{"compound": "La2AgAl7", "space_group": "P4mm", "method": "HSE", "lowest zone-center optical phonon frequency (negative if imaginary) [cm^-1]": 61.38}
{"compound": "V4InGeN2", "space_group": "P-6m2", "method": "GGA-PBEsol", "formation energy from the elements [eV/atom]": -0.80}
{"compound": "ordered WSe1.5Te0.5", "space_group": "P3m1", "system": "+1.5% biaxial strain in the (0001) plane", "method": "r2SCAN+rVV10", "remark": "without LO-TO splitting", "highest-frequency Γ mode without LO–TO splitting [cm^-1]": 298}
{"compound": "Hg4S2SeTe", "space_group": "I-4", "method": "DFT-LDA", "calculated bandgap [eV]": 0.00}
{"compound": "InAlN2", "space_group": "R-3m", "system": "at 2.5 GPa", "method": "PBEsol on HSE06 bands + SOC", "electron mobility averaged over all directions at 300 K [cm²/Vs]": 1020, "ab-plane electron mobility μ_e at T = 300 K [cm²/Vs]": 962.7, "300 K electron mobility along the crystallographic c-axis [cm²/Vs]": 1133, "isotropically averaged hole mobility (T = 300 K) [cm²/Vs]": 78.06, "basal-plane hole mobility at 300 K [cm²/Vs]": 55.10, "hole mobility along the c axis at 300 K [cm²/Vs]": 124.0}
{"compound": "ordered Ba0.8Sr0.2Te", "space_group": "R-3m", "method": "HSE", "calculated smallest direct gap [eV]": 2.824}
{"compound": "MgCd3S3Se", "space_group": "P3m1", "system": "at 1 GPa", "method": "HSE03", "remark": "without LO-TO splitting", "highest-frequency Γ mode without LO–TO splitting [cm^-1]": 328}
{"compound": "In2AlN3", "space_group": "P3m1", "system": "-3% biaxial strain in the (0001) plane, other dimensions held", "method": "r²SCAN", "strain energy [meV per atom]": 30.90, "mean biaxial stress (tension positive) [GPa]": -12.39}
{"compound": "SrAl2P2", "space_group": "P63/mmc", "system": "on the lattice of SrAl2As2", "method": "r²SCAN", "calculated bandgap [eV]": 0.48}
{"compound": "As4O2Se3S", "space_group": "P1", "method": "HSE06+D3(BJ)", "remark": "doubtful: the cell and its end members may not have kept one structure", "E_mix (ref. As2OS2 and As2OSe2, both P1) [meV per atom]": 21.18}
{"compound": "SnTi2S5Se", "space_group": "Cm", "method": "r2SCAN+rVV10", "volume per atom [Å^3/atom]": 21.4}
{"compound": "Hg3SSe2", "space_group": "C2/c", "method": "BEEF-vdW", "electron effective mass m* [m0]": 0.51}